Calculated properties

TASK predicts that Mg4GaNbO8 (F-43m) (remark: doubtful) has a mean electron effective mass of 3.21 m_e. SCAN+rVV10 predicts that bismuth selenoiodide (P63mc) has a mean electron effective mass of 1.09 m_e. PBEsol gives Cs2Na2CdP2 (R-3m) a mean electron effective mass of 0.28 m_e. r2SCAN predicts that ordered ThNBr0.75Cl0.25 (I4mm) has a mean electron effective mass of 0.74 m_e.